DFT results

BaAgAs (P63/mmc)
functional: B3PW91
computed Eg^dir: 0.941 eV